Computed values

YbPt3 [Pm-3m, no. 221] by optB88-vdW => density of states N(E) averaged over approximately E_F ± 0.4 eV 0.771 states/eV per atom
Y2NiP(110) surface [Amm2, no. 38], slab thickness = 8.3 Å by MGGAC => density of states N(E) averaged over approximately E_F ± 0.2 eV 0.569 states/eV per atom
Ni3AgSn3(010) surface [Cm, no. 8], slab thickness = 10.2 Å by r²SCAN+rVV10 => density of states N(E) averaged over approximately E_F ± 0.2 eV 0.633 states/eV per atom
AgBO2 [I-42d], (110) surface, 11.5 Å film by DFT-LDA => electron affinity χ 4.76 eV